Simulation summary

A Ti_Mg center in periclase (magnesia) (defect charge of +2) was studied in r2SCAN + T-matrix (remark: not checked against measurements; the defect's scattering is probably a little low; a charged defect's resonance can depend on the cell's size), where its lowest resonant phonon-scattering frequency (sharp or broad, from the scattering phase shifts) equals 11 THz. A Fe_Si center in 4H-silicon carbide (polytype 4H, Si h-site, defect charge +2, spin 2S = 2) was studied in HSE06 (partly with r2SCAN force constants) + T-matrix (remark: not checked against measurements; the defect's scattering is probably a little low; a charged defect's resonance can depend on the cell's size; leaves out scattering by the defect's spin or reorientation; from a small supercell, whose images affect the defect strongly), where its lowest resonant phonon-scattering frequency (sharp or broad, from the scattering phase shifts) equals 6.6 THz. Within PBEsol (partly with r2SCAN force constants) + T-matrix, an O_C center in cubic diamond (carbon) (q = -1, spin S = 1/2) (remark: not checked against measurements; leaves out scattering by the defect's spin or reorientation; rough, as its spin state depends on the k-points) is found to have a lowest resonant phonon-scattering frequency (sharp or broad, from the scattering phase shifts) of 8.6 THz.